1. tetragonal Zn3Pt4Mg [P4/mmm, No. 123]: r²SCAN magnetization M 0.00 Bohr magnetons per atom
2. orthorhombic Si2SeS3 [F222, No. 22]: r2SCANh magnetization M 0.00 Bohr magnetons per atom
3. monoclinic Cr2C3N6 [C2/m, No. 12]: r²SCAN density ρ 3.06 g cm⁻³, ΔE vs. competing phases 76 meV/atom, cohesive energy 5.57 eV atom⁻¹
4. monoclinic NbEuO4 [P2/c, No. 13]: r²SCAN average volume per atom 12.1 A^3/atom